Simulation summary

crystal, symmetry, system, method, remark, result, measured
orthorhombic ordered Cd₀.₂₅Zn₀.₇₅S, "Amm2, No. 38", "+1.6% biaxial strain in (001), no Poisson relaxation", PBEsol, without LO-TO splitting, top zone-centre optical mode 317 cm⁻¹, -
rhombohedral F₆FeMn, "R3̄, No. 148", -, PBEsol, not the ground state, elastic stiffness coefficient c13 7.47 GPa; elastic stiffness coefficient c33 75.84 GPa; elastic stiffness coefficient c44 20.08 GPa; maximum spin magnetic moment on a single atom 3.630 μ_B; Voigt-Reuss-Hill Poisson ratio ν_VRH -0.069; longitudinal sound velocity vl (polycrystalline) 3.694 km/s, -
trigonal BaLu₂O₃, "P3̄m1, No. 164", -, AM05, -, DOS near EF (about ±0.2 eV) 0.374 states/eV per atom; G_Hill 72.39 GPa; E_Hill 175.1 GPa; elastic stiffness coefficient c11 192.8 GPa; elastic stiffness coefficient c12 47.07 GPa; elastic stiffness coefficient c13 60.69 GPa, -
Mg2Sc2S2Se3, P-3m1, -, r2SCAN+D3(BJ), -, cell volume per atom 24.3 Å³ per atom, -
trigonal AlPd₄ZnZr₂, "P3̄m1, No. 164", -, HSE06, -, formation enthalpy -0.88 eV atom⁻¹, -
RbIBr2, P63/mmc, -, LDA, -, formation enthalpy -1.34 eV atom⁻¹, -
trigonal HfPt₄Se₉Te, "P3m1, No. 156", +2.4% isotropic strain within the (0001) plane, rVV10, -, cell volume per atom 23.5 Å³ per atom, -
rhombohedral Ir₄P₄STe₃, "R3, No. 146", -1.5% isotropic strain within the (0001) plane, PBEsol, -, lowest zone-center optical phonon frequency (negative if imaginary) 112.1 cm⁻¹, -
cubic AuPtTi₆, "Pm3̄, No. 200", -, PBEsol, -, intrinsic resistivity at 300 K 48.4 micro-ohm cm, -
Sc2N, I41/amd, -, PBEsol, -, cell volume per atom 15.5 Å³ per atom, -
tetragonal CoNb₂, "I4/mcm, No. 140", +1.5% isotropic strain within the (110) plane, PBEsol, -, cell volume per atom 15.2 Å³ per atom, -
rhombohedral O₂PbV, "R3̄m, No. 166", under uniaxial strain of +3% in the [11̄00] direction, HSE06, doubtful, ΔE vs. the undeformed cell -8.086 meV per atom, -
rhombohedral Al₄BP₅, "R3m, No. 160", same cell size and shape as Al₄BAs₅, PBEsol, -, "theoretical direct gap Eg,dir 0.792 eV", -
SrPb2SnO, P4/mmm, -, HSE06, -, formation enthalpy -0.74 eV atom⁻¹, -
tetragonal AgBeCuGeS₄, "I4̄, No. 82", -, r2SCAN+SOC, -, direction-averaged hole mass mh (harmonic mean) 0.495 m_0, -
hexagonal Rh (elemental rhodium), "P6₃/mmc, No. 194", "+2% biaxial strain in (0001), no Poisson relaxation", HSE03, -, theoretical energy band gap 0.00 eV, "unstrained Rh (phase not stated): band gap = 0 eV (a metal, no gap)"